Calculated properties

Task: estimate the r²SCAN+rVV10 result for an F atom (in F5W; bonded to W, and to Si of the surface; one of 2 alike) of reacted WF6 (split into F5W (on Co and Si) and F (on Si)) on adsorbate-free (111) surface of CoSi2 with Si/Co/Si as its top three atomic layers (coverage 0.91 per nm²) (remark: other products may be lower).
Answer: F–W bond length 2.32 Å, F–Si bond length to the surface 1.68 Å and height along the surface normal, measured from the adsorbate-free slab's topmost heavy atom 1.7 Å

Task: estimate the r²SCAN result for vacancy-compensated Mg-doped Pca2₁ Hf0.5Zr0.5O2, Mg on 3.12% of cation sites and vacancies on 1.56% of O sites ((001) film at -1% biaxial strain, one quasi-random Zr16Hf15MgO63 cell, uniform polarization reversal with oxygen crossing the cation planes, through Pbcm) (remark: the same calculation in r2SCAN+rVV10 missed its lab check; real films switch at far lower fields).
Answer: Ec,int from the path's maximum slope, forward direction 17.0 MV/cm and backward intrinsic coercive field (maximum-slope estimate from the switching path) 17.0 MV/cm

Task: estimate the HSE result for the N_i-H_i complex in 4H-carborundum (in its lowest form at each charge) (remark: not checked against measurements).
Answer: change in defect formation energy at -1.5% volumetric strain under hydrostatic deformation, charge state 0 276 meV, change in defect formation energy at +1.5% volumetric strain under hydrostatic deformation, charge state 0 -267 meV, formation energy at -2% (001) biaxial strain relative to the unstrained crystal, q = 0 770 meV, formation energy at +2% (001) biaxial strain relative to the unstrained crystal, q = 0 -719 meV, strain-induced shift in formation energy for the lowest-energy defect orientation, uniaxial stress along [100], -1% strain, q = 0 29 meV and strain-induced shift in formation energy for the lowest-energy defect orientation, uniaxial stress along [100], +1% strain, q = 0 -204 meV

Q: What does ωB97M-V//ωB97X-D3(BJ) give for the gas-phase dissociative ionization e⁻ + SbMe2(SMe) → SbMe2 + SMe⁺ + 2 e⁻ (remark: not checked against measurements)?
A: The thermochemical reaction threshold ΔE(0 K) is 11.71 eV.

Task: estimate the transition-state theory on HSE06-D3(BJ)//r²SCAN+rVV10 result for the reaction [C2H3O2]* + Hf(OiPr)4 → OiPr* + [C2H3O2]Hf(OiPr)3 (Hf(OiPr)4 = tetraisopropoxohafnium) at a full inhibitor layer of acetic acid (bound by AcOH + OH* → C2H3O2* + H2O; 3.4 per nm²), less one molecule per cell, on amorphous SiO2 with 4.1 OH/nm² (1.45 nm² cell, gas at 10 Pa) (remark: not checked against measurements; an unconfirmed saddle; one patch of a glass that a learned potential made; the slab has a lower form; with estimated vibrations).
Answer: base-10 logarithm of the unimolecular rate constant from the adsorbed state in s⁻¹ at 250 °C 4.0

Q: What does transition-state theory on r²SCAN+rVV10 give for tetrakis(dimethylamido)titanium adsorbed on a full inhibitor layer of acetic acid (bound by AcOH + OH* → C2H3O2* + H2O; 4.1 per nm²), less one molecule per cell, on amorphous TiO2 with 4.1 OH per nm² (1.46 nm² cell, gas at 10 Pa) (remark: not checked against measurements; one patch of a glass that a learned potential made; with estimated vibrations)?
A: The log10(θ) at adsorption-desorption equilibrium for the intact molecule, 250 °C, reactions ignored is -7.9.

Task: estimate the harmonic transition-state theory on r²SCAN+rVV10//rev-vdW-DF2 result for the dissociation step *Mo(CO)4 → *Mo(CO)3 + *CO on the (111) facet of Mo (remark: the same calculation in rev-vdW-DF2 missed its lab check on barriers).
Answer: log10(kf/s⁻¹) at 200 °C 12.3, log10(kf/s⁻¹) at 300 °C 12.4, log10(kf/s⁻¹) at 400 °C 12.5 and base-10 logarithm of the per-site reverse rate constant in s⁻¹ at 300 °C and unit coverages 10.2

Q: What does HSE06 on r²SCAN+rVV10 geometries give for N dopant on the O site at the 180° (100) domain wall in orthorhombic Pca2_1 HfO2 (with the tetragonal pattern kept and the polar layers in register, charge -1, defect at (0.25, 0.75, 0.25) of the non-polar parent's cell, 3-fold O site, one defect per 51 Å² of wall, wall moving with oxygen staying in its cation tetrahedron) (remark: not checked against measurements; depends on the cell's width)?
A: The DW migration barrier, defect-free, same wall area is 0.337 eV.

Task: estimate the rev-vdW-DF2 result for the bond scission of adsorbed CH3C(C)CH that gives CH3CC* and CH* on the Si-terminated (110) surface of Mo5Si3.
Answer: TS bond distance of the cleaving C–C bond 1.90 Å, ν‡ (magnitude of the imaginary frequency, fixed slab) 417 cm^-1, net adsorbate charge at the transition state from Bader analysis -2.56 e and ZPVE correction to the forward barrier height -0.08 eV

Q: What does binary-encounter-Bethe (BEB) theory on Hartree-Fock orbitals with an ωB97M-V threshold give for gaseous In(dmp) (name: (3-dimethylaminopropyl)indium) (remark: not checked against measurements)?
A: The total electron-impact ionization cross section at 8 eV is 0.701 Å², the total electron-impact ionization cross section at 10 eV is 1.59 Å², the total electron-impact ionization cross section at 12 eV is 2.56 Å², the total electron-impact ionization cross section at 15 eV is 4.42 Å², the total electron-impact ionization cross section at 20 eV is 8.30 Å² and the total electron-impact ionization cross section at 30 eV is 14.1 Å².

Q: What does PBE0-D3(BJ) on r²SCAN+rVV10 geometries give for the reaction Hf-O + NH3 → Hf-NH2 + H-O of one molecule with one Hf-O bond in amorphous phase of HfSiO4 (at one 2.07 Å bond picked as typical, with the attacked Hf bonded to 6 O, and the leaving O to 1 Si and 2 Hf at angles of 100° and 141° to the bond) (remark: barely checked against measurements; a learned potential made the glass; probably about 0.2 eV too low, to judge by coupled cluster on molecules; the search is unsure in glasses with a metal; the attacked bond doesn't fully break)?
A: The energy of the transition state with respect to the separated reactants (free molecule and glass) is 1.38 eV and the E_act with respect to the molecule's most favorable state next to the bond is 1.77 eV.

Task: estimate the r²SCAN on r²SCAN+rVV10 geometries result for a surface Si atom (bonded to 4 Ni and Si, and to Si of the adsorbate; 0.1 Å above the adsorbate-free surface's top heavy atom) beside intact adsorbed SiMeCl3 on bare, unpassivated NiSi(010) (space group No. 62, Pnma setting, b shortest) (coverage 0.89 per nm²) (remark: the thin slab distorts; the surface is metastable, as it has a lower form; at best metastable, as a reacted form is lower).
Answer: Q_Bader of Si (ground state) 0.42 e and Bader charge on core-ionised Si, counting the hole's positive charge -0.65 e